LDA run on SnMoS2Se2 in P3m1, neutral Mo vacancy (site 2 of 2), 36-atom cell, from the pure elements (remark: doubtful: it includes the strain energy of another functional's geometry) finished: defect formation energy = 4.60 eV
PBE run on AlZrB₄ in Pmmm, No. 47, neutral zirconium vacancy, relative to the pure elements, supercell of 24 atoms finished: defect formation energy = 3.42 eV